{"formula": "Ca8Mg8(NO4)(AsO4)7F8", "sg": "#5", "xc": "r2SCANh", "computed E_g [eV]": 5.84}
{"formula": "Sr4NiZn3", "sg": "#25", "xc": "r2SCAN+rVV10", "net spin moment [μB/atom]": 0.00}
{"formula": "Cd2Si2As3P", "sg": "#5", "case": "point defect Ni_i", "xc": "r2SCAN, against HSE06's band edges", "E_C − E_D [eV]": 1.61, "distance of the deepest charge transition level from the closer band edge [eV]": 0.11}
{"formula": "CeIr2(2 1 1)", "sg": "#227", "xc": "PBEsol", "electron work function [eV]": 3.95}
{"formula": "Cd2SnGeP4", "sg": "#82", "xc": "r2SCANh", "computed E_g [eV]": 1.53}
{"formula": "Sn7VO16", "sg": "Immm", "case": "(010) surface", "xc": "r2SCAN", "surface energy γ [J m⁻²]": 1.15}
{"formula": "orthorhombic InS", "xc": "r2SCAN+rVV10", "shallow-donor binding energy in the hydrogenic effective-mass approximation [meV]": 20.5, "donor Bohr radius [angstrom]": 22.5, "static dielectric constant for point-charge screening": 15.4}
{"formula": "Y6SbS4", "sg": "#63", "xc": "r2SCAN+rVV10", "cell volume per atom [Å³ per atom]": 23.1}
{"formula": "C6H6O8N4F4", "sg": "P21/c", "case": "(010) surface", "xc": "r2SCAN+rVV10", "surface energy γ [J m⁻²]": 0.16}
{"formula": "IrVO5(1 1 -2)", "sg": "#15", "xc": "r2SCAN", "electron work function [eV]": 7.25}
{"formula": "Ag2GaAlO4", "sg": "#13", "xc": "r2SCAN", "cell volume per atom [Å³ per atom]": 11.5}
{"formula": "CdSnF6", "sg": "R-3", "xc": "HSE06", "computed minimum vertical gap between the valence and conduction bands [eV]": 6.27, "bandgap calculated with spin–orbit coupling (SOC) [eV]": 6.26}
{"formula": "Ta5Si3N(21-32)", "sg": "#193", "xc": "r2SCAN", "surface energy γ [J m⁻²]": 2.38}
{"formula": "SrCoN", "sg": "#131", "xc": "r2SCAN", "maximum on-site magnetic moment [μ_B]": 1.43, "saturation magnetisation μ_0M_s [T]": 0.00, "modulus of the electron spin polarization P(E_F) [%]": 0.00, "energy gain of the FM state over the most stable alternative spin configuration [meV per magnetic atom]": -303}
{"formula": "MgZnS2(1 1 0)", "sg": "#33", "xc": "r2SCAN", "surface energy γ [J m⁻²]": 0.54}
{"formula": "SiCCl3F3", "sg": "#12", "xc": "HSE06", "net spin moment [μB/atom]": 0.00}